When a Cl atom (in ClP; bonded to P) of the adsorbed product of the step O-H* + O-PCl2* → (O)2PCl* + HCl (earlier: PCl3 binds at O-H and loses Cl as HCl) on SiO2 (amorphous, 4.1 surface OH per nm²) (coverage 0.69 per nm²) is calculated with r2SCAN+rVV10 (remark: one small patch, and a learned potential made the glass; the surface is metastable, as it has a lower form; the product may have lower forms), the bond length Cl-P is 2.11 Å and the height above the adsorbate-free surface's top heavy atom is 1.5 Å.